Simulation summary

| formula | space group | method | result |
|---|---|---|---|
| rhombohedral In31CmO48 | R-3, rhombohedral | r2SCAN | volumetric mass density 7.18 g/cm³; formation energy with respect to competing phases 10 meV per atom; cohesive energy 4.57 eV/atom |
| orthorhombic Ge3Se5 | Pmmn, orthorhombic | r2SCAN | volumetric mass density 4.88 g/cm³; formation energy with respect to competing phases 87 meV per atom; cohesive energy 3.24 eV/atom; D(E_F) 0.09 per eV per atom |
| NaTh2Ga2Ge2N2 | P-3m1 | r²SCAN+rVV10 | volumetric mass density 7.29 g/cm³; formation energy with respect to competing phases 6 meV per atom; cohesive energy 5.15 eV/atom; D(E_F) 0.04 per eV per atom |
| Pt4Zn3Ge4 | R-3m | r2SCAN | volumetric mass density 11.28 g/cm³; formation energy with respect to competing phases 31 meV per atom; cohesive energy 4.27 eV/atom; D(E_F) 0.33 per eV per atom |